DFT results

LAK on r2SCAN geometries run on AlAs (space group F-43m) doped with 6.8×10²⁰ cm⁻³ C occupying 3.12% of the Al sublattice, periodic neutral impurities, r2SCAN lattice of the undoped host, spin-orbit coupling neglected (remark: not checked against measurements) finished: calculated mean energy of the minority-spin in-gap impurity band above the valence band maximum = 1.68 eV, calculated lowest energy of the in-gap impurity band in the minority-spin channel with respect to the valence band edge = 1.34 eV, calculated height of the minority-spin in-gap dopant band top above the VB edge = 1.77 eV, occupied fraction of the minority-spin impurity band in the gap = 3 %, weight of the minority-spin in-gap impurity states on the C site = 23 %, degree of localisation of the minority-spin in-gap impurity band on the atoms neighbouring C = 40 %
r2SCAN run on amorphous Ga-Zn mixed oxide with a molar Ga-to-Zn ratio of 5:1, Ga atom (bonded to 5 O; to 4 O without the defect; 2.79 Å from the defect) at an O vacancy (charge +2; the missing O was bonded to 3 Ga; nearest metals Ga at 1.5 Å, Ga at 2.0 Å, Ga at 2.8 Å, Ga at 3.0 Å and Ga at 3.4 Å) (remark: not checked against measurements; a learned potential made the glass; without the cell's charged background, about 0.2 eV higher per unit of positive charge; with the core hole its sign may differ) finished: initial-state gallium 1s core-electron binding energy minus its mean value in the film without defects = -0.27 eV, defect-induced initial-state shift in the Ga 1s binding energy of the same atom = -0.29 eV